Simulation summary

monoclinic MgRuO4 (space group P2/c, No. 13), (0 0 1) face, 5.0 Å film / HSE03 / theoretical band gap: 1.05 eV